compound  case  method  remark  result
bare WC(0001), ending in W  ordered monolayer of the amine C12H27N (R-NH2 → RNH2*, R = dodecyl)  optB88-vdW on rev-vdW-DF2 geometries  this kind of calculation missed its lab check  packing density with the lowest energy per molecule among 3.9, 4.55 and 5.47 3.90 molecules/nm²
uncoated θ-TaN(0001) whose outermost layer is Ta  ordered monolayer of the amine C4H11N (R-NH2 → RNH2*, R = butyl)  rev-vdW-DF2  this kind of calculation missed its lab check  packing density with the lowest energy per molecule among 3.84, 4.48 and 5.38 3.84 molecules/nm²
adsorbate-free β-phase Mo2N(001)  ordered monolayer of the amine C8H19N (R-NH2 → RNH2*, R = octyl)  rev-vdW-DF2  this kind of calculation missed its lab check; r2SCAN+rVV10's magnetism here may be an artefact  surface coverage giving the lowest energy per molecule, out of 3.69 and 5.54 3.69 molecules/nm²
adsorbate-free Rh(111) surface  ordered monolayer of the alkyne C10H18 (R-C≡CH → RCC* + ½ H2, R = octyl)  BEEF-vdW on rev-vdW-DF2 geometries  this kind of calculation missed its lab check  packing density with the lowest energy per molecule among 4.02, 4.6 and 5.36 5.36 molecules/nm²